compound  system  theory  remark  weak-field ordinary Hall coefficient at 295 K [×10⁻¹⁰ m³/C]
cubic lutetium dihydride  r2SCAN structure  PBEsol + Boltzmann transport with a constant relaxation time  the same calculation in r2SCAN missed its lab check on Hall coefficients for a constant mean free path  0.016